## InMn4Nb [F-43m]
MS-B86bl results
remark: doubtful
ΔEf: 0.06 eV per atom

## Cu2S3Zr [C2/m]
SG4 results
ΔEf: -0.88 eV per atom

## Ga2S4Te [C2/m]
rVV10 results
ΔEf: -0.54 eV per atom

## CuMgZn [I4mm]
DFT (LDA) results
ΔEf: -0.10 eV per atom

## Tl2In3Br3I2 [C2/m]
PET-OMAD-S (machine-learned potential) results
ΔEf: -0.68 eV per atom

## Ge4Mg3Sr5 [P-43m]
PET-OMAD-S (machine-learned potential) results
ΔEf: -0.42 eV per atom

## Ga2Al5P4As3 [R3m]
DFT-PBEsol results
ΔEf: -0.47 eV per atom

## AlFe8 [I4/mmm]
mBEEF results
remark: doubtful: it includes the strain energy of another functional's geometry
ΔEf: -0.10 eV per atom